Task: estimate the r2SCAN+rVV10 result for TaIn₃₁Sn₁₆S₁₆ (No. 3) (non-spin-polarized).
Answer: ΔEf -0.25 eV per atom